DFT results

With r2SCAN+U, we obtain for 2H-AgFeO2 (P6_3/mmc) (T = 300 K) a frequency below which phonons contribute 50% of κL in 100 nm grains of 118 1/cm and a frequency below which phonons contribute 90% of κL in 100 nm grains of 273 1/cm. With HSE06 + spin-orbit coupling, we obtain for monoclinic ordered AuSe0.5S0.5 (Cm) a number density of carriers of each sign without doping at 300 K of 3.6e+14 per cm³, a number density of carriers of each sign without doping at 600 K of 2.4e+17 per cm³ and a number density of carriers of each sign without doping at 900 K of 2.9e+18 per cm³.